First-principles data

* Au(111) slab, initially bare, with O surface coverage of 3.4 atoms per square nanometre, surface unit cell of 0.87 nm²: r2SCAN+rVV10 (remark: a rebuilt layer, which a real surface needn't reach; from a provisional projection) average ICOHP of the O-Au bonds for added O coordinated to 3 Au -2.79 eV, ⟨ICOBI⟩(O–Au), added O, CN_Au = 3 0.38
* monoclinic zirconium dioxide (P21/c), Si-La pair (Si_{Zr}–La_{Zr}), charge 0, spin 1/2, about C1 symmetry, nucleus: Zr with 7 O at 2.03 to 2.24 Å, 2.22 Å from the atom with the most spin: HSE06 (remark: a lower, rearranged state exists; the isotropic part is numerically unsure by about 3 MHz; the isotropic part lacks core polarization) isotropic ⁹¹Zr HFCC 7.89 MHz
* ferroelectric lithium tantalate, Ag-on-Ta substitution: HSE06 E_ZPL (electron capture, initial charge -2) 2.91 eV, relaxation energy for electron capture in charge state -2 1.06 eV, average phonon energy ⟨ħω⟩ for electron trapping at a defect of charge -2 81 meV, lower bound on the Huang–Rhys factor S for electron capture in charge state -2 13.0, classical barrier for nonradiative electron capture in the -2 charge state 0.81 eV, emission peak energy for radiative electron capture in charge state -2 1.85 eV
* zircon (ZrSiO4), P-on-Si substitution, charge 0, spin 1/2, about Cs symmetry, nucleus: O with 1 Si at 1.61 Å and 2 Zr at 2.19 Å, 2.19 Å from the atom with the most spin: DD-PBE0 on HSE06 geometries (remark: this charge is never the stable one) a_iso(¹⁷O) 6.30 MHz, anisotropic ¹⁷O hyperfine coupling constant b (A∥ = a + 2b) -1.86 MHz, atomic spin population (Voronoi partitioning) 0.041 electrons
* coherent, periodic (111) multilayer of perovskite-phase CaTiO3 and CaHfO3, layers alternately 1 and 1 cation planes thick, unstressed cell, SG P21/c: r2SCAN+rVV10 (remark: not checked against measurements) maximum atomic displacement of O relative to its ideal position 0.53 Å
* ClF3 adsorbate on a hydroxylated In2O3(111) surface (bixbyite structure) with a bridging OH coverage of 3.4 per nm², 0.56 intact molecules per nm²: RPBE-D3//r2SCAN+rVV10 (remark: not checked against measurements; partly dissociated, with a bond stretched by over 18%; at best metastable, as a reacted form is lower in r2SCAN+rVV10) energy of adsorption, negative when adsorption is favorable -1.44 eV
* SrZrO3 (perovskite, 8 f.u.) with Mg-for-Zr substitution (×1) and O vacancy (×1), minimum-energy configuration among those sampled, fully optimized, P1 symmetry, a ≤ b ≤ c in pseudocubic notation, monodomain, clamped-cell response at 0 K: PBEsol (remark: the same calculation in r2SCAN+rVV10 missed its lab check; the cell is polar, so this may be a frozen ferroelectric's response) smallest principal component of the static permittivity tensor 26.1, intermediate principal static relative permittivity 30.4, max. principal static k-value 36.0
* [As(C2O4)2(OH)2]⁻ dissolved in water, octahedral, singlet, ligand bound by 4 carboxyl O; ligand, in any protonation state: oxalate: B3LYP-D4/C-PCM with no outer waters highest vibrational wavenumber in the harmonic approximation 3752 1/cm
* IrAl (Pm-3m), randomly placed F atoms on Ir sites, c = 11.8/100 per lattice site, or 24% relative to Ir sites only: PBEsol (remark: the lattice partly rebuilt itself on relaxing; not fully relaxed) typical F–F nearest-neighbor distance 2.33 Å, typical interatomic distance from fluorine to the closest iridium atom 2.91 Å, typical interatomic distance from fluorine to the closest aluminum atom 1.90 Å, typical Ir–Ir nearest-neighbor distance 2.92 Å, typical interatomic distance from iridium to the closest aluminum atom 2.53 Å, typical Al–Al nearest-neighbor distance 2.86 Å
* amorphous SiO2 with 4.1 OH per nm², C atom (in C10H31N5Ta; bonded to 3 H and N; one of 10 alike) of reacted Ta(NMe2)5 (turned into C10H31N5Ta (with H from the slab, on O)), coverage 0.69 per nm²: r2SCAN ΔSCF on r2SCAN+rVV10 geometries (remark: not checked against measurements; one small patch, and a learned potential made the glass; the surface is metastable, as it has a lower form; other products may be lower) carbon 1s core-level binding-energy shift relative to C bonded to 3 H and N in gaseous Ta[N(CH3)2]5 -0.02 eV
* LaAlO3 in non-crystalline form, reaction La-O + H2 → La-H + H-O of one molecule with one La-O bond, one bond selected for low product energy, r = 2.22 Å, CN(attacked La) = 6 O, CN(leaving O) = 3 La, angles to the bond at the leaving atom 118° and 127°: rev-vdW-DF2 on r2SCAN+rVV10 geometries (remark: not checked against measurements; a learned potential made the glass; the search is unsure in glasses with a metal) encounter complex energy relative to the infinitely separated molecule and glass 0.13 eV
* amorphous oxide of In and Zn in the atomic ratio 1:1, O atom (bonded to 1 In and 3 Zn; 2.76 Å from the defect) at an O vacancy holding two H (charge +2; as one H on metal and a hydroxyl; the missing O was bonded to 3 In; nearest metals In at 1.9 Å, In at 2.3 Å, In at 2.7 Å, Zn at 3.3 Å and Zn at 3.4 Å): r²SCAN (remark: not checked against measurements; a learned potential made the glass; includes a lasting rearrangement of the glass; without the cell's charged background, about 0.2 eV higher per unit of positive charge; with the core hole its sign may differ) initial-state O 1s core-level binding energy shift relative to the O average in the defect-free film 0.34 eV, initial-state chemical shift of the O 1s XPS binding energy from the same atom's defect-free value -0.17 eV
* reaction in which HF2⁻ cleaves the Ge–N bond of GeF3-NH2, a model fragment of an oxidised germanium nitride surface, in an aqueous medium, 3 extra explicit H2O, [etchant] = 1 M, associative pathway: ωB97M-V/SMD//B3LYP-D4 (remark: this method missed its lab check) Gibbs energy of TS4 with respect to the separated reactants at 25 °C, step with Ge-F bond formation and H transfer -36.2 kJ mol⁻¹, free energy of the adduct INT4 relative to the isolated reactants at 25 °C -102.4 kJ mol⁻¹, relative free energy ΔG of the Ge–N bond-breaking transition state TS5 at 25 °C (separated reactants taken as zero) -33.6 kJ mol⁻¹, ΔG_PC relative to isolated reactants (T = 25 °C) -123.8 kJ mol⁻¹
* gallium antimonide, Cr-on-Ga substitution, M_tot = 3 μ_B at q = 0, M_tot = 4 μ_B at q = -1: HSE06 + one-dimensional multiphonon theory (remark: may be a broken-symmetry spin state; from an extrapolated curve; such values missed their lab check badly, and real capture can be far faster) hole trapping cross-section at room temperature, direct multiphonon mechanism, trap charge -1 before capture 2.2e-14 cm², hole trapping cross-section at 150 K, direct multiphonon mechanism, trap charge -1 before capture 5.9e-15 cm², hole capture coefficient C_p at room temperature by direct multiphonon capture, initial charge state -1 3.9e-07 cm³/s, local Arrhenius activation energy of the cross-section for capturing a hole at charge -1, near 300 K 0.03 eV
* aluminum arsenide, H-H pair (H_{i}–H_{i}), charge state 0: r²SCAN average net Bader charge of 4 aluminum atoms at a distance of 2.5 Å from the defect centre 1.99 e, average net Bader charge of 2 arsenic atoms at a distance of 2.8 Å from the defect centre -1.96 e, average net Bader charge of 4 arsenic atoms at a distance of 2.9 Å from the defect centre -1.97 e, average net Bader charge of 4 aluminum atoms at a distance of 4.7 Å from the defect centre 1.99 e
* α-aluminum oxide (R-3c), Be-on-Al substitution, charge 0, spin 1/2, about C1 symmetry, nucleus: Al with 6 O at 1.85 to 1.97 Å, 3.35 Å from the atom with the most spin: HSE06 ²⁷Al C_Q 1.81 MHz, EFG asymmetry parameter η 0.50, atomic spin population (Voronoi partitioning) 0.000 electrons, s-orbital spin population in the atom's PAW sphere -0.001 electrons, l = 1 component of the spin population in the atom's PAW sphere -0.001 electrons